cubic InAl3As4 in P-43m, no. 215, copper atom occupying an aluminum lattice site (CuAl), ordered alloy | r2SCAN (remark: this charge state isn't settled) | distance from the Cu atom to its nearest neighbour, As (charge 0) 2.40 Å | displacement of the Cu atom from the lattice site (charge 0) 0.03 Å